First-principles data

## Sc2Se2Te [Immm]
PBEsol results
B$_0$: 45 GPa

## BaV$_2$CoO$_8$ [#147], (10$\bar{1}$0) surface plane, 13.4 Å slab
PBEsol results
density of electronic states g(E) within roughly 0.2 eV on either side of the Fermi level: 0.420 states/eV per atom
spin polarization P close to the Fermi level: -99.00 %
highest spin magnetic moment among all atomic sites: 0.735 Bohr magnetons

## LaBiO$_2$Te [#42]
PBEsol results
B$_0$: 74 GPa

## La2Pd4Sb3As [P-4m2], neutral Sb-on-Pd antisite (site 3 of 3), 30-atom cell, from the pure elements
r2SCAN+SOC results
remark: doubtful: it includes the strain energy of another functional's geometry
ΔE$_f$: 3.1 eV

## Mg$_4$CdZnO$_6$ [#12], neutral Zn antisite on the Mg site (Zn$_\text{Mg}$) (site 1 of 2), 24-site supercell
evGW@r2SCAN results
calculated largest gap near E$_F$: 4.776 eV
calculated gap between the highest occupied and lowest unoccupied levels: 4.776 eV

## Co$_3$CuAl$_4$ [#123], (110) surface plane, 4.0 Å slab
HSE06 results
remark: doubtful: it includes the strain energy of another functional's geometry
surface energy: 2.2 J/m²

## cubic RbNiF3 [Pm-3m]
PBEsol results
lattice parameter a: 4.037 angstrom
measured: a = 4.077 Å (cubic perovskite, metastable high-pressure phase)

## MgYSn$_2$ [#121], neutral Sn vacancy (V$_\text{Sn}$) (10-fold site), vs. pure elements, 32 atoms/cell
r2SCAN results
ΔE$_f$: 2.3 eV

## WMoAl$_2$N$_4$ [#156], (11$\bar{2}$0) surface plane, 7.5 Å slab
PBEsol results
work function: 3.9 eV

## InGa$_5$N$_6$ [#5], (100) surface plane, 14.6 Å slab
PBEsol+D3(BJ) results
VBM depth below vacuum: 5.8 eV

## TiFe$_2$Rh [#216]
PBEsol results
elastic modulus C$_{12}$: 165.3 GPa
elastic modulus C$_{44}$: 99.02 GPa
highest spin magnetic moment among all atomic sites: 2.883 Bohr magnetons
VRH Poisson's ratio: 0.320
aggregate compressional wave velocity V$_P$: 6.206 km s⁻¹
speed of sound (shear waves, polycrystal): 3.192 km s⁻¹

## CoAgAl2 [Fm-3m], (110) surface, 4.2 Å film
r2SCAN results
surface energy: 1.2 J/m²